First-principles data

We ran TASK on r2SCAN geometries on Y-substituted InP (F-43m, In-site dopant fraction 6.25%, dopant concentration 1.2×10²¹ cm⁻³) (periodic array of neutral dopants, at the undoped r2SCAN+rVV10 lattice, no spin-orbit coupling) (remark: not checked against measurements) and found that its Y d second-lowest conduction-band level, mean energy relative to the valence band maximum is 4.98 eV, its bottom of the second-lowest Y d level in the conduction band above the valence band edge is 4.56 eV, its E<sub>top</sub>(second-lowest Y d level, in CB) − E<sub>VBM</sub> is 5.26 eV, its percent occupancy of the second-lowest Y d resonant level in the conduction band is 0.0 % and its Y character of the second-lowest Y d resonance in the conduction band is 32 %.